We ran r2SCAN with HSE06 band edges on Zn replacing Al (ZnAl) in InAl7N8 (space group Cm) (an ordered alloy, on the 4b site with 4 N neighbours at a mean 1.90 Å, with chemical potentials relative to the elements of -0.03 eV for Zn and -3.06 eV for Al) (remark: the defect may not keep this charge in a larger cell; not checked against measurements) and found that its formation energy with Fermi level at valence band top (charge +1) is 2.37 eV.

We ran r2SCAN with HSE06 band edges on an interstitial Li atom (Li(i)) in tungstic oxide (space group P2_1/c) (in the growth that favours it most, with chemical potentials relative to the elements of -2.71 eV for Li) (remark: a lower state may be missing; not checked against measurements) and found that its formation energy with Fermi level at valence band top (charge +1) is -2.66 eV and its formation energy with Fermi level in mid gap is -1.11 eV.

We ran r2SCAN with HSE06 band edges on Co replacing Si (CoSi) in GeSi3 (space group P-4m2) (an ordered alloy, on the 1c site with 4 Si neighbours at a mean 2.36 Å, in the growth that favours it most, with chemical potentials relative to the elements of -1.23 eV for Co and 0 eV for Si) (remark: not checked against measurements) and found that its formation energy with Fermi level at valence band top (charge +1) is 2.83 eV, its formation energy with Fermi level at valence band top (charge 0) is 3.12 eV, its formation energy with Fermi level at valence band top (charge -1) is 3.76 eV, its formation energy with Fermi level at valence band top (charge -2) is 4.75 eV and its formation energy with Fermi level in mid gap is 3.12 eV.

We ran r2SCAN with HSE06 band edges on Al on Ba's site in tetragonal BaTiO3 (space group P4mm) (in the growth that favours it most, with chemical potentials relative to the elements of -1.6 eV for Al and -2.29 eV for Ba) (remark: the perfect host is probably unstable at 0 K; not checked against measurements) and found that its formation energy with Fermi level at valence band top (charge +1) is -0.84 eV and its formation energy with Fermi level in mid gap is 0.82 eV.

When an interstitial F atom (F(i)) in hafnium zirconate (space group P-1) (an ordered alloy, in the growth that favours it most, with chemical potentials relative to the elements of -2.81 eV for F) is calculated with r2SCAN with HSE06 band edges (remark: a lower state may be missing; not checked against measurements), the formation energy with Fermi level at valence band top (charge -1) is 4.03 eV and the formation energy with Fermi level in mid gap is 1.34 eV.

When an interstitial Ni atom (Ni(i)) in hexagonal moly disilicide (in the growth that favours it most, with chemical potentials relative to the elements of -0.6 eV for Ni) is calculated with r2SCAN with HSE06 band edges (remark: an unsure finite-size correction; a lower state may be missing; not checked against measurements), the formation energy with Fermi level at valence band top (charge 0) is 2.47 eV, the formation energy with Fermi level at valence band top (charge -2) is 3.77 eV and the formation energy with Fermi level in mid gap is 2.47 eV.

We ran r2SCAN with HSE06 band edges on K on Ta's site in B-Ta2O5 (space group C2/c) (in the growth that favours it most, with chemical potentials relative to the elements of -3.67 eV for K and -8.07 eV for Ta) (remark: not converged with the cell's size; not checked against measurements) and found that its formation energy with Fermi level at valence band top (charge +4) is 2.71 eV, its formation energy with Fermi level at valence band top (charge +3) is 4.18 eV, its formation energy with Fermi level at valence band top (charge +1) is 5.43 eV, its formation energy with Fermi level at valence band top (charge 0) is 7.15 eV, its formation energy with Fermi level at valence band top (charge -1) is 8.55 eV and its formation energy with Fermi level at valence band top (charge -3) is 13.58 eV.

When interstitial Ru in α-SnO (space group P4/nmm) (with chemical potentials relative to the elements of 0 eV for Ru) is calculated with r2SCAN+rVV10 with HSE06 band edges (remark: an unsure finite-size correction; a lower state may be missing; not checked against measurements), the formation energy with Fermi level at valence band top (charge +2) is 2.88 eV, the formation energy with Fermi level at valence band top (charge +1) is 3.04 eV and the formation energy with Fermi level in mid gap is 3.15 eV.

When Ti on Ce's site in ceria (CeO2) (space group Fm-3m) (in the growth that favours it most, with chemical potentials relative to the elements of -5.04 eV for Ti and -6.21 eV for Ce) is calculated with r2SCAN with HSE06 band edges (remark: not checked against measurements), the formation energy with Fermi level at valence band top (charge +4) is -2.25 eV, the formation energy with Fermi level at valence band top (charge +3) is -1.87 eV, the formation energy with Fermi level at valence band top (charge +2) is -0.96 eV, the formation energy with Fermi level at valence band top (charge +1) is 0.85 eV, the formation energy with Fermi level at valence band top (charge 0) is 1.70 eV and the formation energy with Fermi level in mid gap is 1.70 eV.

When an interstitial Ru atom (Ru(i)) in zirconium oxide (space group P4_2/nmc) (in the growth that favours it most, with chemical potentials relative to the elements of 0 eV for Ru) is calculated with r2SCAN with HSE06 band edges (remark: a lower state may be missing; not checked against measurements), the formation energy with Fermi level at valence band top (charge +3) is -4.70 eV, the formation energy with Fermi level at valence band top (charge +2) is -2.44 eV, the formation energy with Fermi level at valence band top (charge +1) is 1.83 eV, the formation energy with Fermi level at valence band top (charge 0) is 6.05 eV and the formation energy with Fermi level in mid gap is 3.27 eV.

When interstitial Ar in wurtzite AlN (space group P63mc) (in the growth that favours it most, with chemical potentials relative to the elements of 0 eV for Ar) is calculated with r2SCAN with HSE06 band edges (remark: a lower state may be missing; not converged with the cell's size; not checked against measurements), the formation energy with Fermi level at valence band top (charge +1) is 8.67 eV, the formation energy with Fermi level at valence band top (charge 0) is 10.53 eV and the formation energy with Fermi level in mid gap is 10.53 eV.

When Ni replacing In (NiIn) in In3AlAs4 (space group P-43m) (an ordered alloy, in the growth that favours it most, with chemical potentials relative to the elements of -0.38 eV for Ni and -0.47 eV for In) is calculated with r2SCAN+rVV10 with HSE06 band edges (remark: not converged with the cell's size; not checked against measurements), the formation energy with Fermi level at valence band top (charge +2) is 2.00 eV.

When Cd replacing Al (CdAl) in GaAl7N8 (space group Cm) (an ordered alloy, on the 2a site with 4 N neighbours at a mean 1.90 Å, in the growth that favours it most, with chemical potentials relative to the elements of 0 eV for Cd and -2.23 eV for Al) is calculated with r2SCAN with HSE06 band edges (remark: not converged with the cell's size; not checked against measurements), the formation energy with Fermi level at valence band top (charge -1) is 5.36 eV and the formation energy with Fermi level in mid gap is 2.75 eV.

When an interstitial Fe atom (Fe(i)) in α-aluminium oxide (in the growth that favours it most, with chemical potentials relative to the elements of 0 eV for Fe) is calculated with r2SCAN with HSE06 band edges (remark: a lower state may be missing; the defect may not keep this charge in a larger cell; an unsure finite-size correction; not checked against measurements), the formation energy with Fermi level at valence band top (charge +5) is -4.43 eV.

We ran r2SCAN with HSE06 band edges on interstitial Ru in ScAl7N8 (space group Cm) (an ordered alloy, in the growth that favours it most, with chemical potentials relative to the elements of 0 eV for Ru) (remark: a lower state may be missing; not converged with the cell's size; not checked against measurements) and found that its formation energy with Fermi level at valence band top (charge -1) is 11.22 eV and its formation energy with Fermi level at valence band top (charge -2) is 15.58 eV.

When Hf replacing As (HfAs) in monoclinic arsenic(III) selenide (on the 4e site with 3 Se neighbours at a mean 2.42 Å, with the pure elements as reservoirs) is calculated with HSE06 (remark: a hybrid suits this metal reservoir poorly; not checked against measurements), the formation energy with Fermi level at valence band top (charge -3) is 3.45 eV.